DFT results

a rhombohedral InGaSbAs(11-20) slab (space group R3m) (thickness t = 10.8 Å) was studied in DFT-r2SCAN, where its electron affinity equals 4.01 eV.

a trigonal GaAlNAs(11-20) slab (space group P3m1) (thickness t = 5.3 Å) was studied in DFT-PBEsol, where its electron affinity equals 4.61 eV.

An isolated sheet of monoclinic Bi4S3Te3 (space group Cm) (2-layer slab) was studied in HSEsol (remark: doubtful), where its electron affinity equals 4.40 eV.

Within WC, a beta-HgS(110) slab (space group F-43m) (thickness t = 8.4 Å) is found to have an electron affinity of 4.38 eV.

Within WC, the (110) surface of rock-salt PbSe (space group Fm-3m) (8.6 Å film) is found to have an electron affinity of 3.46 eV. In the lab, PbSe (Fm-3m) shows an electron affinity of 4.2 eV.

Within DFT-r2SCAN, a rhombohedral In5P3As2(11-20) slab (space group R3m) (thickness t = 4.3 Å) is found to have an electron affinity of 3.50 eV.

Within DFT-r2SCAN, a monoclinic TaVO5(010) slab (space group P2_1/m) (thickness t = 7.5 Å) is found to have an electron affinity of 4.95 eV.

Within DFT-PBEsol, a β-LiAsSe2(010) slab (thickness t = 13.5 Å) is found to have an electron affinity of 4.62 eV.

Within HSE06@PBE, an isolated sheet of rhombohedral In2TeSe (space group R3m) (2-layer slab) (remark: doubtful) is found to have an electron affinity of 4.03 eV.

Within HSE03, a (0001)-oriented film of Rb3Bi (~12 Å thick, outermost Rb replaced by K) is found to have an electron affinity of 2.23 eV.

an orthorhombic In2TeS(100) slab (space group Pmn2_1) (thickness t = 4.2 Å) was studied in r2SCAN+rVV10, where its electron affinity equals 4.29 eV.

An isolated sheet of monoclinic Mo4SSe7 (space group Cm) (1 layer thick) was studied in r2SCAN+D3(BJ) (remark: doubtful), where its electron affinity equals 3.94 eV.

an orthorhombic GeSiO4(110) slab (space group C222_1) (thickness t = 5.1 Å) was studied in DFT-PBE, where its electron affinity equals 4.21 eV.

a trigonal Ga2AlP3(11-20) slab (space group P3m1) (thickness t = 5.8 Å) was studied in DFT (LDA), where its electron affinity equals 5.18 eV.

The (100) surface of InAl2P3 (space group Cmc21) (6.0 Å film) was studied in PBE+D3(BJ), where its electron affinity equals 4.48 eV.

a monoclinic HfZrO4(010) slab (space group Pc) (thickness t = 10.5 Å) was studied in PBE0@PBE, where its electron affinity equals 2.26 eV.

Within HSE06@PBE, a rock-salt AlN(001) slab (thickness t = 10.1 Å) is found to have an electron affinity of 1.16 eV. In experiments on AlN (P63mc), the electron affinity is 1.9 eV.

Within DFT-PBEsol, the (100) surface of LiSiNO (space group Pca21) (10.4 Å film) is found to have an electron affinity of 2.43 eV.

Within DFT-HSE06, an orthorhombic SiSn(010) slab (space group Imm2) (d_slab = 11.1 Å, hydrogen termination) is found to have an electron affinity of 3.59 eV.

Within HSE06@PBE, a sheet of Sb4S3Te3 (space group Cm) (1 layer) (remark: doubtful) is found to have an electron affinity of 4.68 eV.

a monoclinic AlB2N3(010) slab (space group Cc) (thickness t = 12.1 Å) was studied in HSE06@PBE, where its electron affinity equals 2.36 eV.

a trigonal Al3P2As(11-20) slab (space group P3m1) (thickness t = 9.8 Å) was studied in DFT (LDA), where its electron affinity equals 4.81 eV.

a monoclinic GaAlB2N4(010) slab (space group Cm) (thickness t = 4.2 Å) was studied in PBE+D3(BJ), where its electron affinity equals 3.93 eV.

A (001) film of TiO2 (about 14 Å thick, with Se for the outermost O) was studied in DFT-HSE06, where its electron affinity equals 4.61 eV.

a tetragonal HfTiO4(100) slab (space group I-4m2) (thickness t = 3.9 Å) was studied in HSE03, where its electron affinity equals 3.07 eV.

An isolated sheet of Ti3SnS8 was studied in DFT-r2SCAN, where its electron affinity equals 6.37 eV.

An isolated sheet of In3Al2GaSe3Te3 was studied in DFT-PBEsol (remark: doubtful), where its electron affinity equals 4.36 eV.

Within DFT-PBEsol, a monoclinic Al2Se3(010) slab (space group Cc) (thickness t = 13.4 Å) is found to have an electron affinity of 4.15 eV.

An isolated sheet of tetragonal GeO (space group P4/nmm) (3-layer slab) was studied in rev-vdW-DF2, where its electron affinity equals 3.79 eV.

An isolated sheet of GeSb2S2Te2 was studied in DFT-PBEsol (remark: doubtful), where its electron affinity equals 5.06 eV.

a monoclinic InGaPAs(010) slab (space group Cm) (thickness t = 6.1 Å) was studied in DFT-PBE, where its electron affinity equals 4.61 eV.

A (11-20) film of CaAl2Si2 (about 8 Å thick, with Sr for the outermost Ca) was studied in optB88-vdW, where its electron affinity equals 3.34 eV.